DFT results

r2SCAN+rVV10 predicts that ZrCuAgTe3(20-1) (C2/m, no. 12) has a VBM depth below vacuum of 5.00 eV.
r2SCAN gives SnHgRb2Te4(110) (I-42m, no. 121) a VBM depth below vacuum of 3.44 eV.
r2SCAN predicts that CaFe2O4-type Y2SrO4(001) has a VBM depth below vacuum of 5.36 eV.
r2SCAN+rVV10 predicts that Ag3Rb3P2(0001) (R-3m, no. 166) has a VBM depth below vacuum of 2.28 eV.
r2SCAN+rVV10 predicts that the (110) surface of cubic BAs (F-43m) has a VBM depth below vacuum of 5.30 eV.
r2SCAN+rVV10 gives ZrZnCs2Se4(001) (Fddd, no. 70) a VBM depth below vacuum of 4.85 eV.
r2SCAN+rVV10 predicts that ordered GaSb0.75As0.25(102) (I-42m, no. 121) has a VBM depth below vacuum of 4.81 eV.
r2SCAN+rVV10 gives Ga2Mg3P4(100) (C2/c, no. 15) a VBM depth below vacuum of 4.33 eV.
r2SCAN+rVV10 predicts that GaCdAgTe3(010) (Cc, no. 9) has a VBM depth below vacuum of 5.08 eV.
r2SCAN+rVV10 gives RhAgS2(11-20) (R3m, no. 160) a VBM depth below vacuum of 5.46 eV.
r2SCAN+rVV10 predicts that PtTeI2(001) (P2_1/m, no. 11) has a VBM depth below vacuum of 5.92 eV.
r2SCAN predicts that MgCu2SiTe4(001) (I-42m, no. 121) has a VBM depth below vacuum of 4.85 eV.
r2SCAN predicts that the (001) surface of Cs2Hf2O5 (C2/m) has a VBM depth below vacuum of 4.57 eV.
PBEsol predicts that AlZnPS(11-20) (R3m, no. 160) has a VBM depth below vacuum of 5.84 eV.
r2SCAN predicts that Ti2Sr2As2OF2(105) (I4/mmm, no. 139) has a VBM depth below vacuum of 3.46 eV.
r2SCAN+rVV10 predicts that Bi3Se2S2(110) (C2/m, no. 12) has a VBM depth below vacuum of 4.77 eV.
r2SCAN gives Y7LaO12(011) (C2/c, no. 15) a VBM depth below vacuum of 5.51 eV.
r2SCAN+rVV10 gives stannite-type HgCu2SiTe4(001) a VBM depth below vacuum of 4.77 eV.
r2SCAN+rVV10 predicts that PbNa2O2(100) (Pbcn, no. 60) has a VBM depth below vacuum of 4.57 eV.
r2SCAN+rVV10 gives ZnErAsO(102) (P4/nmm, no. 129) (remark: 4f levels left out) a VBM depth below vacuum of 3.91 eV.
r2SCAN predicts that Bi2BaO6(0001) (P-31m, no. 162) has a VBM depth below vacuum of 5.19 eV.
r2SCAN+D4 gives the (0001) surface of Bi2Ge2Se5 (P-3m1) a VBM depth below vacuum of 5.68 eV.
r2SCAN+rVV10 predicts that the (010) surface of BaAu2SiSe4 (I222) has a VBM depth below vacuum of 5.57 eV.
r2SCAN predicts that ordered Ga0.5Al0.5Sb(112) (P-4m2, no. 115) has a VBM depth below vacuum of 4.89 eV.